Simulation summary

| Formula | Symmetry | System | Functional | Remark | Result |
|---|---|---|---|---|---|
| tetragonal Sc2Ti2Sn2N | I4/mmm, no. 139 | (001) surface plane, 14.7 Å thin film | GGA-PBEsol | - | electronic DOS in a window of about ±0.2 eV centered on the Fermi energy 0.715 states/eV per atom |
| MgPd5Al4 | P4/mmm | (110) surface, 6.4 Å film | HSEsol | - | electronic DOS in a window of about ±0.2 eV centered on the Fermi energy 0.305 states/eV per atom |
| Nb3Te2 | I4/mmm | - | r2SCAN+D3(BJ) | - | electronic DOS in a window of about ±0.2 eV centered on the Fermi energy 0.468 states/eV per atom |
| Ti5GaSb2 | I4/mcm | (101) surface, 6.9 Å film | HSE06 | - | electronic DOS in a window of about ±0.2 eV centered on the Fermi energy 0.563 states/eV per atom |
| Ti3Mo2 | R-3m | (0001) surface, 4.6 Å film | N12 | - | electronic DOS in a window of about ±0.2 eV centered on the Fermi energy 1.572 states/eV per atom |
| Co2Ge3 | - | (010) film, slab thickness of about 10 Å | r²SCAN | - | electronic DOS in a window of about ±0.2 eV centered on the Fermi energy 0.430 states/eV per atom |
| rhombohedral YScAsTe | R3m, no. 160 | (11-20) surface plane, 8.0 Å thin film | optPBE-vdW | - | electronic DOS in a window of about ±0.2 eV centered on the Fermi energy 0.541 states/eV per atom |
| rhombohedral IrCu3 | R-3m, no. 166 | (11-20) surface plane, 5.2 Å thin film | GGA-PBEsol | doubtful | electronic DOS in a window of about ±0.2 eV centered on the Fermi energy 0.856 states/eV per atom |
| tetragonal Fe2NiGa | I4/mmm, no. 139 | (100) surface plane, 6.9 Å thin film | r²SCAN | - | electronic DOS in a window of about ±0.2 eV centered on the Fermi energy 0.754 states/eV per atom; spin polarization around the Fermi energy -54.36 %; largest local spin magnetic moment μ_spin 2.954 Bohr magnetons |
| rhombohedral V4Mo3 | R-3m, no. 166 | (0001) surface plane, 18.6 Å thin film | HSE06 | - | electronic DOS in a window of about ±0.2 eV centered on the Fermi energy 0.731 states/eV per atom |
| hexagonal ScAuSi | P-6m2, no. 187 | - | v2-sregTM | - | electronic DOS in a window of about ±0.2 eV centered on the Fermi energy 0.398 states/eV per atom |
| Fe6SiGe2 | P-62m | (10-10) surface, 16.7 Å film | HSE06 | - | electronic DOS in a window of about ±0.2 eV centered on the Fermi energy 0.351 states/eV per atom; spin polarization around the Fermi energy -28.21 %; largest local spin magnetic moment μ_spin 3.036 Bohr magnetons |
| hexagonal Sr2CaAg6 | P6/mmm, no. 191 | (10-10) surface plane, 7.1 Å thin film | GGA-PBEsol | - | electronic DOS in a window of about ±0.2 eV centered on the Fermi energy 0.337 states/eV per atom |
| monoclinic MgTi5N6 | C2/m, no. 12 | (010) surface plane, 8.9 Å thin film | HSE12s | - | electronic DOS in a window of about ±0.2 eV centered on the Fermi energy 0.283 states/eV per atom |
| tetragonal Pd5Cu2Sb | I4/mmm, no. 139 | (100) surface plane, 4.0 Å thin film | GGA-PBEsol | doubtful | electronic DOS in a window of about ±0.2 eV centered on the Fermi energy 0.639 states/eV per atom |
| LaPdSn2 | Cmcm | (001) surface, 6.9 Å film | r2SCAN+SOC | - | electronic DOS in a window of about ±0.2 eV centered on the Fermi energy 0.820 states/eV per atom |